Co₃Fe₃Ni (space group I4mm)
functional: HSE06
remark: doubtful: it includes the strain energy of another functional's geometry
formation energy: -0.10 eV atom⁻¹

AuCu₃Sr₄ (space group Pmm2)
functional: PBEsol
atomic volume: 27.5 Å³ per atom

C₂HfSiTa₃ (space group Cmcm)
functional: r²SCAN
formation energy: -0.71 eV atom⁻¹

Mn₅Pd (space group Amm2)
functional: PBEsol
formation energy: 0.05 eV atom⁻¹

AlCo₁₂Mo₂W (space group P6̄m2)
functional: r²SCAN
computed E_gap: 0.00 eV

GeMoSiTaTi₂ (space group Pm), [001], [010] shear strain component = +2.4%
functional: r²SCAN
average nearest-neighbour interatomic distance: 2.549 Å
shortest Ta–neighbor distance in the first coordination shell: 2.612 Å
distance from tantalum to the furthest atom in its first coordination sphere: 2.729 Å

MgSn4Se5 (space group R-3m)
functional: r²SCAN
formation energy: -0.58 eV atom⁻¹

InMg₂Rh₃ (space group P4/mmm), in the Rh₃Zn₂In lattice
functional: SevenNet-0 (machine-learned potential)
C44: 78.19 GPa
ν_VRH: 0.380
longitudinal wave speed cL in a polycrystal: 5.471 km/s
isotropic aggregate VS: 2.405 km/s
Debye temperature from elastic constants: 328.1 K

LiTaTe₂ (space group P6₃/mmc)
functional: PBEsol
remark: doubtful
static dielectric constant: 19.0

IrMnRhV (space group Pmmm), +1.5% (001) biaxial strain
functional: LDA
atomic volume: 12.7 Å³ per atom

S₂Se₂SnZr (space group P4̄), +1.6% (110) biaxial strain
functional: r²SCAN
atomic volume: 31.9 Å³ per atom

AsLa₄PTe₂ (space group Pmm2), -3% (001) biaxial strain, out-of-plane dimension fixed
functional: PBEsol
electronic density of states near the Fermi level (within about 0.2 eV): 0.330 states/eV per atom
energy relative to the unstrained structure: 28.68 meV per atom
mean in-plane stress σ∥ (positive = tensile): -5.488 GPa

CrSn₂ (space group P6₂22), -0.75% (0001) biaxial strain
functional: r2SCAN+SOC
electronic density of states near the Fermi level (within about 0.2 eV): 0.602 states/eV per atom
largest on-site spin moment: 3.404 Bohr magnetons
largest magnitude of the atomic orbital moment μL: 0.018 Bohr magnetons

Pb5HgS6 (space group C2/m), +1.6% biaxial strain in the (001) plane
functional: HSE06
computed Eg (direct): 1.490 eV
energy relative to the unstrained structure: 2.837 meV per atom
mean in-plane stress σ∥ (positive = tensile): 1.139 GPa

CoIr₂PdSi₂ (space group P3m1), in the Ir₂CoNiSi₂ lattice
functional: PBEsol
net magnetic moment μ: 0.03 μB/atom

Ru2Ir3Ag3 (space group Pmm2)
functional: r²SCAN
electronic density of states near the Fermi level (within about 0.2 eV): 1.258 states/eV per atom